Calculated properties

HSE06 gives trigonal Ti3Cu4Al2(11-20) (space group #164) (film thickness 6.4 Å) a total magnetic moment per atom of 0.4 Bohr magnetons per atom.
GGA-PBEsol predicts that tetragonal Ti3Au4(100) (space group #139) (film thickness 6.7 Å) has a total magnetic moment per atom of 0.1 Bohr magnetons per atom.
r²SCAN gives tetragonal Hf2IrRhCo2Ga2 (space group #115) a total magnetic moment per atom of 0.3 Bohr magnetons per atom.
SCAN+rVV10 gives Co3Ga (space group Pm-3m) a total magnetic moment per atom of 1.1 Bohr magnetons per atom.
HISS gives hexagonal MnSe(11-20) (space group #194) (film thickness 3.8 Å) (remark: not the ground state) a total magnetic moment per atom of 2.5 Bohr magnetons per atom.
GGA-PBEsol gives the (101) surface of Sm2Ti2O5S2 (space group I4/mmm) (3.7 Å film) a total magnetic moment per atom of 0.9 Bohr magnetons per atom.
r²SCAN predicts that the (100) surface of V2MoO6 (space group P42/mnm) (7.0 Å film) has a total magnetic moment per atom of 0.4 Bohr magnetons per atom.
HSE06 gives Co2Pt6Cu5Ni3 (space group C2) a total magnetic moment per atom of 0.5 Bohr magnetons per atom.
HSE06 gives Mn4Al3GaGe4 (space group I4mm) a total magnetic moment per atom of 1.2 Bohr magnetons per atom.
LDA gives tetragonal Fe4Pt3Ni(110) (space group #123) (film thickness 7.5 Å) a total magnetic moment per atom of 1.7 Bohr magnetons per atom.
HSEsol predicts that a (11-20)-oriented film of Ti2GaN (film thickness ~9 Å, plane indexed on the ordered lattice, Hf replacing the outermost Ti atoms) has a total magnetic moment per atom of 0.1 Bohr magnetons per atom.
r²SCAN predicts that trigonal Co2Ni2Cu(10-10) (space group #164) (film thickness 4.3 Å) has a total magnetic moment per atom of 1.0 Bohr magnetons per atom.
HSE06 predicts that trigonal CoCu2Al3 (space group #156) has a total magnetic moment per atom of 0.3 Bohr magnetons per atom.
GGA-PBEsol predicts that tetragonal Ir5CoAl4(110) (space group #123) (film thickness 8.4 Å) has a total magnetic moment per atom of 0.3 Bohr magnetons per atom.
MVS gives rhombohedral MnIr2Al4 (space group #166) a total magnetic moment per atom of 0.5 Bohr magnetons per atom.
r²SCAN predicts that a (100) film of CoZnSn (about 10 Å thick (on the ordered crystal's own axes), with Fe for the outermost Co) (remark: doubtful) has a total magnetic moment per atom of 0.5 Bohr magnetons per atom.